| Compound | Space group | System | Functional | Result |
|---|---|---|---|---|
| polar orthorhombic hafnium oxide | Pca2_1, No. 29 | (O_{i}–O_{i}) defect complex, charge 0, at a 3-fold site of O, C1 symmetry, atom: one of the defect's two O, with 1 O and 3 Hf as neighbours | r²SCAN | largest wavenumber from the one-atom partial Hessian (rest of the lattice frozen) 710 cm^-1; single-atom vibrational frequency along the axis of intermediate stiffness with all other atoms frozen 572 cm^-1; single-atom vibrational frequency in the softest direction with all other atoms frozen 283 cm^-1 |
| 4H-SiC | P63mc | S on C's site next to S on C's site, 4H polytype, charge 0, Cs symmetry, atom: the defect's S, with 4 Si as neighbours | RPBE at r2SCAN's lattice | largest wavenumber from the one-atom partial Hessian (rest of the lattice frozen) 404 cm^-1 |
| h-boron nitride | - | (v_{B}–O_{N}) defect complex, at the measured lattice, charge -1, C2v symmetry, atom: the defect's O, with 2 B as neighbours | PBEsol | largest wavenumber from the one-atom partial Hessian (rest of the lattice frozen) 977 cm^-1 |
| zirconium silicate | I4_1/amd, No. 141 | (H_{i}–P_{Si}) defect complex, charge 0, Cs symmetry, atom: the defect's P, with 1 H and 4 O as neighbours | r²SCAN | largest wavenumber from the one-atom partial Hessian (rest of the lattice frozen) 682 cm^-1; single-atom vibrational frequency along the axis of intermediate stiffness with all other atoms frozen 640 cm^-1; single-atom vibrational frequency in the softest direction with all other atoms frozen 607 cm^-1 |
| corundum (alumina) | - | Li_{Al} defect, charge -2, C3 symmetry, atom: the defect's Li, with 6 O as neighbours | PBEsol at r2SCAN's lattice | largest wavenumber from the one-atom partial Hessian (rest of the lattice frozen) 505 cm^-1 |
| gallium antimonide | - | (v_{Sb}–Si_{Sb}) defect complex, charge 0, C1 symmetry, atom: the defect's Si, with 4 Ga as neighbours | r²SCAN | largest wavenumber from the one-atom partial Hessian (rest of the lattice frozen) 338 cm^-1; single-atom vibrational frequency along the axis of intermediate stiffness with all other atoms frozen 327 cm^-1; single-atom vibrational frequency in the softest direction with all other atoms frozen 284 cm^-1 |
| cubic indium oxide | - | (F_{O}–C_{O}) defect complex, charge -1, C1 symmetry, atom: the defect's C, with 4 In as neighbours | r²SCAN | largest wavenumber from the one-atom partial Hessian (rest of the lattice frozen) 725 cm^-1; single-atom vibrational frequency along the axis of intermediate stiffness with all other atoms frozen 617 cm^-1; single-atom vibrational frequency in the softest direction with all other atoms frozen 557 cm^-1 |
| diamond-cubic Ge | Fd-3m | P on Ge's site next to a vacancy of Ge, at the measured lattice, charge -3, C3v symmetry, atom: the defect's P, with 3 Ge as neighbours | r²SCAN | largest wavenumber from the one-atom partial Hessian (rest of the lattice frozen) 294 cm^-1; single-atom vibrational frequency along the axis of intermediate stiffness with all other atoms frozen 294 cm^-1; single-atom vibrational frequency in the softest direction with all other atoms frozen 221 cm^-1 |
| HfZrO4 | Pc | C on O's site next to La on Zr's site, polar orthorhombic phase, Hf and Zr in alternate (001) planes, charge -1, at a 4-fold site of O, C1 symmetry, atom: the defect's C, with 1 O, 2 Hf, 1 Zr and 1 La as neighbours | r²SCAN | largest wavenumber from the one-atom partial Hessian (rest of the lattice frozen) 828 cm^-1; single-atom vibrational frequency along the axis of intermediate stiffness with all other atoms frozen 594 cm^-1; single-atom vibrational frequency in the softest direction with all other atoms frozen 514 cm^-1 |
| zinc-blende GaAs | F-43m | O on As's site next to Si on As's site, charge 0, Cs symmetry, atom: the defect's Si, with 4 Ga as neighbours | r²SCAN | largest wavenumber from the one-atom partial Hessian (rest of the lattice frozen) 375 cm^-1; single-atom vibrational frequency along the axis of intermediate stiffness with all other atoms frozen 364 cm^-1; single-atom vibrational frequency in the softest direction with all other atoms frozen 310 cm^-1 |
| MgO | Fm-3m | B on Mg's site next to F on O's site, charge 0, Cs symmetry, atom: the defect's F, with 3 Mg as neighbours | r²SCAN | largest wavenumber from the one-atom partial Hessian (rest of the lattice frozen) 498 cm^-1; single-atom vibrational frequency along the axis of intermediate stiffness with all other atoms frozen 333 cm^-1; single-atom vibrational frequency in the softest direction with all other atoms frozen 319 cm^-1 |
| zinc oxide | - | (v_{O}–Na_{Zn}) defect complex, charge +1, C1 but nearly Cs symmetry, atom: the defect's Na, with 3 O as neighbours | r²SCAN | largest wavenumber from the one-atom partial Hessian (rest of the lattice frozen) 285 cm^-1; single-atom vibrational frequency along the axis of intermediate stiffness with all other atoms frozen 263 cm^-1; single-atom vibrational frequency in the softest direction with all other atoms frozen 186 cm^-1 |